Al4PAsSb2 (Amm2), substitutional silicon on the phosphorus site (Si_P), 1 of 4 replaced by DFT (PBEsol) → energy of substitution 1.81 eV